First-principles data

According to PBEsol, Mo2NbTi in #216 has an electronic density of states near the Fermi level (within about 0.4 eV) of 1.102 states/eV per atom.
At the r2SCAN level, the point defect V_In^0 in InZnPd2 in #123 (32-atom cell) shows a mean outward relaxation of the nearest neighbours around the defect of -0.033 angstrom and a largest displacement of a host atom of 0.189 angstrom.
According to optB86b-vdW, RhYBC in #129 has an electronic density of states near the Fermi level (within about 0.4 eV) of 0.460 states/eV per atom.
According to GW (G₀W₀@r²SCAN), the point defect S_i^0 in AuScBaS3 in #63 (36-atom cell) has a theoretical largest energy gap near the Fermi level of 2.335 eV and a theoretical energy gap between occupied and unoccupied states of 2.335 eV.